Within SevenNet-0 (machine-learned potential), ordered In2BiSe0.5S3.5 in Cm (remark: doubtful: the cell and its end members may not have kept one structure) is found to have an energy of mixing from In2BiS4 and In2BiSe4 in the Imma structure of -0.219 meV/atom.